Computed values

The point defect Cu(Zn) in Ga1 P1 S1 Zn1 (space group Pmn2₁) was studied in r2SCAN, against HSE06's band edges, where its Cu acceptor transition level relative to the VBM equals 0.64 eV and its depth of the defect's deepest level from the nearer band edge equals 0.64 eV.
The point defect Cu(Zn) in Al1 P1 S1 Zn1 (space group Pmc2₁) was studied in r2SCAN, against HSE06's band edges, where its Cu acceptor transition level relative to the VBM equals 1.02 eV and its depth of the defect's deepest level from the nearer band edge equals 1.02 eV.